Computed values

## K2PdF6 (potassium hexafluoropalladate(IV)) (space group P-3m1)
DFT (r2SCAN) results
energy above the hull (EAH): 0.0 meV/atom
atomisation energy per atom: 3.57 eV/atom
mass per unit volume: 3.80 g cm⁻³